DFT results

We ran DFT (PBEsol) on the (110) facet of V2Mn3Al in P4/mmm (8.1 Å thin film) (remark: doubtful) and found that its surface energy γ is 2.87 J m-2.
We ran PET-OMAD-S (machine-learned potential) on the (010) facet of K2HgCl4 in C2/m (8.3 Å thin film) and found that its surface energy γ is 0.14 J m-2.
When the (101) facet of ZrTiPd in P4/mmm (12.2 Å thin film) is calculated with hybrid DFT (HSE06) (remark: doubtful: it includes the strain energy of another functional's geometry), the surface energy γ is 2.04 J m-2.
We ran DFT (LDA) on the (100) facet of InAl2As3 in Pmn2_1 (12.3 Å thin film) (remark: doubtful: it includes the strain energy of another functional's geometry) and found that its surface energy γ is 0.78 J m-2.